First-principles data

According to r2SCAN meta-GGA, an O atom (bonded to 1 In and 2 Ga; 2.91 Å from the defect) at an O vacancy holding one H (charge +1; as H on metal; the missing O was bonded to 3 In; nearest metals In at 2.0 Å, In at 2.2 Å, In at 2.3 Å, Ga at 3.2 Å and Zn at 3.6 Å) in low-density amorphous structure of InGaZnO$_{4}$ at 4.75 grams per cubic centimetre (remark: such values missed their lab check; a learned potential made the glass) has a C_Q(¹⁷O) of 6.07 MHz and an asymmetry η$_{Q}$ of the quadrupole coupling tensor of 0.05.

According to r2SCAN meta-GGA, Mn substituting for Ru at the metastable form of the coincidence interface of RuAl(110) with O-terminated α-quartz SiO2(0001) (interfacial solute density of one atom per 1.26 nm², 10:6 surface cells in coincidence at 0°, SiO$_{2}$ side strained by 1.1% and -1%) (remark: this method missed its lab check; an idealized interface, with no sites tried inside the SiO2; the partner has distorted; the clean interface may be only metastable; the host has moments that may be an artifact; the interface was relaxed in a higher electronic state; the conductor would break within itself first; the fracture surfaces are metastable; the bare oxygen-rich face may have a lower form) has a ΔW$_{sep}$ per solute atom (Rice-Wang), solute on the RuAl fracture surface, negative for embrittlement of 0.44 eV and a change in Griffith work of interfacial separation due to the solute, per unit area, solute on the RuAl free surface after cleavage of 0.06 J/m^2.

According to r²SCAN with HSE06 band edges, a chromium-for-hafnium substitution (Cr$_{\mathrm{Hf}}$) in ordered Hf$_{0.5}$Zr$_{0.5}$O$_{2}$ (Cmmm) (remark: a charge may not be stable; the carriers may be the host's own; this method missed its lab check) has a lowest thermodynamically stable charge state of -3 e.

At the PBEsol (partly with r²SCAN force constants) + T-matrix and Boltzmann transport level, an aluminum interstitial defect (Al$_{\mathrm{i}}$) in 4H-carborundum (4H polytype, +3 charge state, defect concentration 1×10²⁰ cm⁻³, free-carrier scattering neglected, directionally averaged) (remark: the same calculation in r2SCAN missed its lab check on dopants that give free carriers; the defect's scattering is probably a little low) shows a LTC at 300 K with the defect modelled as massless and altering only the interatomic force constants of 287 W m-1 K-1.

At the RPBE-D3//r²SCAN+rVV10 level, AlMe3 adsorbed on bare rutile GeO2(110) (molecularly adsorbed at 0.93 per nm²) (remark: not checked against measurements; the gap nearly closes, so it's sensitive to the cell and method; depends on the slab's thickness; counts from the monomer, though the vapour can be largely dimers; at best metastable, as a reacted form is lower in r2SCAN+rVV10) shows an energy of adsorption, negative when adsorption is favorable of -1.01 eV.

According to B2GP-PLYP-D3(BJ)//ωB97X-D3(BJ), gaseous CrH2 (name: chromium dihydride) (remark: not checked against measurements) has an ionisation energy (vertical) of 8.80 eV, a first adiabatic ionization energy (cation relaxes to a rearranged structure) of 6.14 eV, an EA (vertical) of 0.54 eV, an adiabatic electron affinity of 1.31 eV and an anion vertical detachment energy of 1.60 eV.

According to optB88-vdW//rev-vdW-DF2, the reaction N2* → 2 N* on Rh(111) precovered with 7.0 Cl per nm² (1.01 nm² cell) (remark: the same calculation in rev-vdW-DF2 missed its lab check on clean surfaces' barriers; the layer rearranges into a higher form than its reference, and a lower one may exist; it binds differently on the clean surface) has a ΔE$_{a}$,app (covered − clean), with gas-phase reference states of 1.50 eV.

According to LDA on r²SCAN+rVV10 geometries, a freestanding (100)-oriented nonpolar Pbcn ZrO$_{2}$ thin film with a thickness of 6 cation layers (indexed with a = 5.0 Å, b = 5.6 Å, c = 5.2 Å, coverage of 2 H$_{2}$O per 29 Å² on each surface) (remark: not checked against measurements; the Pbcn crystal isn't quite a minimum; sensitive to the arrangement of H) has an absolute electrostatic potential energy difference between the vacuum regions on either side of the slab of 0.00 eV.

According to RPBE + dilute-defect thermodynamics with r²SCAN vibrations, a missing tungsten atom (v$_{\mathrm{W}}$) in pentatungsten trisilicide (W$_{5}$Si$_{3}$) (I4/mcm) (site symmetry m.., multiplicity 16) (remark: the same calculation in r2SCAN missed its lab check on diffusion in compounds) has a log₁₀ of the thermal-equilibrium defect concentration per lattice site at 400 °C at exact stoichiometry of -9.2, a base-10 logarithm of the equilibrium number of defects per lattice site at 400 °C in off-stoichiometric material with 0.2 at.% excess silicon of -7.9 and a base-10 logarithm of the equilibrium number of defects per lattice site at 400 °C in off-stoichiometric material with 0.2 at.% excess tungsten of -9.7.

According to r²SCAN-D4//ωB97X-D3(BJ), the gas-phase dissociative ionization e⁻ + TiClBr3 → TiBr3⁺ + Cl + 2 e⁻ (remark: not checked against measurements) has a thermodynamic threshold energy at 0 K of 12.53 eV.

At the HSE06+rVV10 on r²SCAN+rVV10 geometries level, one Ru atom on free-standing monolayer 1H-WSe2 with O in place of one Se of the upper face (remark: the same calculation in r2SCAN+rVV10 missed its lab check) shows an E$_{TS}$ − E$_{free}$ atom for penetration through the sheet of -0.43 eV and an energy at the through-sheet saddle point with respect to an adatom on the defect-free sheet of 1.51 eV.

At the RPBE//rev-vdW-DF2 level, the reaction Ru(CH2CHCHCH2)(PhEt)* → Ru(cyclo[C(CHCH3)CHCHCHCHCH])(CH2CHCHCH2)* + H* on Ru(0001) precovered with 7.5 NH per nm² (1.59 nm² cell, PhEt: ethylbenzene) shows an E$_{TS}$ − E(gas-phase reactant) of 3.08 eV and a ΔE$_{a}$,app (covered − clean), with gas-phase reference states of 2.93 eV.

At the rev-vdW-DF2 level, the reaction CH3* + O* → CH2* + OH* on Mo(321) shows a r(C···H) of the scissile bond in the transition structure of 1.62 Å, a transition-state H–O distance for the bond being formed of 1.19 Å, an absolute value of the transition-state imaginary frequency, frozen slab of 1366 cm-1, a total net Bader charge of the adsorbed species in the TS geometry of -1.34 e and a zero-point energy contribution to the forward activation barrier of -0.12 eV.

According to HSE06 hybrid DFT, an O vacancy (charge +1; the missing O was bonded to 4 In; nearest metals In at 2.1 Å, In at 2.2 Å, In at 2.5 Å, In at 2.6 Å and In at 3.6 Å) in amorphous oxide with a metal composition of In:Ga:Zn = 3:1:1 (remark: not checked against measurements; a learned potential made the glass; the structure isn't a minimum in HSE06) has a ΔE vs. the mean of the q+1 and q−1 charge states (state q never stable if ΔE > 0) of 0.48 eV.

At the scalar-relativistic MP2 level, a pair of neutral Mo and Pb atoms in vacuum (most stable electronic state found within the spin-unrestricted approach) (remark: unlike r2SCAN's) shows a number of unpaired electrons (n$_{α}$ − n$_{β}$) at r = 0.5 Å of 0.00, a number of unpaired electrons (n$_{α}$ − n$_{β}$) at r = 1.4 Å of 0.00 and a number of unpaired electrons (n$_{α}$ − n$_{β}$) at r = 1.6 Å of 2.

According to LC-ωPBE-D3(BJ)/SMD//B3LYP-D4, the aqueous oxidation of the Si-C bond of Si(OH)3-CH2SiH3 (a cluster model of SiC or SiCO) by peracetic acid (3 additional explicit waters, etchant concentration 1 mol L⁻¹, via a stepwise oxidation mechanism, not the lowest route located) (remark: this method missed its lab check) has a maximum Gibbs energy rise from the reactants or any minimum to a later transition state at 25 °C of 183.0 kJ mol⁻¹.